Simulation summary

## orthorhombic Pb3O4 (Pbam), Ta at the Pb position (site 1 of 2), 1 in 12
PBEsol results
ΔE_sub: -6.40 eV

## trigonal Pd2MnO6 (P-31m)
HSE06 results
maximum local spin moment: 2.681 Bohr magnetons

## cubic Ta2LaKO6 (Fm-3m), Ca at the K position, 1 in 4
HSE06 results
density of states within about 0.4 eV of the Fermi energy: 0.243 states/eV per atom

## tetragonal Ni6SiSb (P4/mmm), Sn at the Si position, 1 in 4
r²SCAN+SOC results
density of states within about 0.4 eV of the Fermi energy: 0.633 states/eV per atom